An O atom (bonded to 2 In, 1 Ga and 1 Zn; 3.44 Å from the defect) at an O vacancy holding one H (charge -1; as H on metal; the missing O was bonded to 3 In and 1 Ga; nearest metals Ga at 1.5 Å, Zn at 1.9 Å, Ga at 2.2 Å, Zn at 3.2 Å and Ga at 3.3 Å) in InGaZnO$_{4}$ with an amorphous structure was studied in r²SCAN (remark: not checked against measurements; a learned potential made the glass; metals trap two of the electrons, and in HSE06 such forms are almost never as stable as charge +1; without the cell's charged background, about 0.2 eV higher per unit of positive charge; with the core hole its sign may differ), where its initial-state O 1s core-level binding energy shift relative to the O average in the defect-free film equals 0.71 eV and its initial-state O 1s core-level binding energy shift relative to the same atom in the defect-free structure equals 0.03 eV.
Within ωB97X-D3(BJ), gaseous Si(OtBu)2 (name: bis(tert-butoxo)silicon) is found to have a shortest Si–O bond length (central atom to ligand) of 1.633 Å, a longest Si–O distance from the central atom to a ligand of 1.658 Å and a ∠O–Si–O of 103 deg.
An O atom (bonded to 2 Ta of the surface; one of 2 alike) of reacted O3 (split into 3 × O (on Ta)) on clean, distorted cubic TaN(100) surface (areal coverage of 0.65 per square nanometer) was studied in PBEsol ΔSCF on r2SCAN+rVV10 geometries (remark: not checked against measurements; the thin slab distorts; the surface is metastable, as it has a lower form; the slab is probably too thin, so it may be 0.4 eV off; other products may be lower), where its O 1s binding energy shift relative to O bonded to O in gas-phase O$_{3}$, after adding the work function of the adsorbate-free surface equals -8.03 eV.
a shorted parallel-plate capacitor made of (0001)-oriented WZ Al$_{0.67}$Sc$_{0.33}$N and (111)-oriented, tantalum-terminated TaC electrodes (single-domain ordered alloy film of 8 cation planes, less abundant cation in zigzag chains, atomically sharp contacts to rock-salt TaC strained to the film, first plane at the interface P points away from) was studied in r2SCAN+rVV10 (remark: not checked against measurements), where its out-of-plane polar cation–anion displacement in cation layer 7 equals 0.44 Å and its out-of-plane polar cation–anion displacement in cation layer 8 equals 0.41 Å.
Within r2SCAN-D4//ωB97X-D3(BJ), gaseous NiCp (name: (cyclopentadienyl)nickel) is found to have a vertical IP of 6.56 eV and an adiabatic IP of 6.61 eV.
Within rev-vdW-DF2//r2SCAN+rVV10, the reaction [O]* + HfCp(NMe2)3 → NMe2* + [O]Hf(C5H5)(NMe2)2 (HfCp(NMe2)3 = (cyclopentadienyl)tris(dimethylamido)hafnium) at a full inhibitor layer of butanoic acid (bound by nPrCOOH → C4H7O* + O* + ½ H2; 4.0 per nm²) on clean W(110) (1.48 nm² surface unit cell) (remark: not checked against measurements; from a constrained structure, not a true saddle) is found to have a transition-state energy referenced to the reactants at infinite separation of 3.39 eV and an activation barrier relative to the adsorbed state of 4.27 eV.
Within ωB97M-V//r2SCAN+rVV10, AlCl3 adsorbed on zinc-blende ZnS(110), with one H2S for each top Zn, a third of them split into SH and H (non-dissociative adsorption, θ = 0.82 nm⁻²) (remark: not checked against measurements) is found to have an adsorption energy with respect to 1/2 Al$_{2}$Cl$_{6}$(g) of -1.00 eV.
Within optB88-vdW//r2SCAN+rVV10, aniline adsorbed on bare Ta(110) (1.23 nm² cell) (remark: not checked against measurements) is found to have a molecular E$_{ads}$, negative for exothermic adsorption of -2.86 eV.
Within r²SCAN, Zr on Si's site next to a vacancy of Si in α-quartz SiO2 (P3221) (charge 0) is found to have a Bader effective charge of an individual O atom at a distance of 1.1 Å from the defect center of -0.13 e, a Bader effective charge of an individual O atom at a distance of 1.6 Å from the defect center of -0.77 e, a Bader effective charge of an individual O atom at a distance of 1.8 Å from the defect center of -0.73 e, a Bader effective charge of an individual O atom at a distance of 1.9 Å from the defect center of -1.48 e, a Bader effective charge of an individual O atom at a distance of 3.0 Å from the defect center of -1.49 e and an avg. Bader charge (2 O sites, 3.1 Å from defect center) of -1.42 e.
A surface Ti atom (bonded to 5 O; 1.7 Å below the surface's top heavy atom; one of 9 alike) of hydroxylated anatase TiO2(001), with 4.7 terminal OH per nm² was studied in r2SCAN+rVV10 (remark: the real surface's full reconstruction is left out), where its smallest bond length d(Ti–O) equals 1.82 Å and its maximum Ti–O bond length equals 1.93 Å.
Within optB88-vdW//rev-vdW-DF2, the reaction Ti(N(CH3)2)2* + H* → Ti(N(CH3)2)* + HN(CH3)2* on Si/Ti-terminated C54-TiSi2(131) (axes a < b < c) (remark: the same calculation in rev-vdW-DF2 missed its lab check; the saddle has no imaginary mode on a rigid slab; the surface itself rearranges; the saddle is only one stage's, and another may be higher; DFT didn't follow the whole path) is found to have an E$_{act}$ vs. separately adsorbed reactants of 1.34 eV.
the removal of one chlorine atom from an isolated IrOCl molecule to leave IrO was studied in PBE0-D3(BJ)//ωB97X-D3(BJ) (remark: not checked against measurements; a ground state's spin is unsure), where its energy required to break the bond at T = 0 K equals 3.99 eV.